a bilayer of PtSSe (Se-Pt-S from the bottom) on H-MoTe2 with its upper layer shifted 7/12 of the cell's long diagonal from AbA AbC stacking, sites lettered from the bottom, anions in capitals, strained to a common lattice, AbA BcA is at 1/3 by r2SCAN+rVV10 (remark: not checked against measurements) -> ΔE relative to AbA BcA stacking 12.74 meV per unit cell, d_int (distance between the layers' facing atomic planes) 3.421 Å, electrostatic potential jump from the vacuum below to the vacuum above -809.0 mV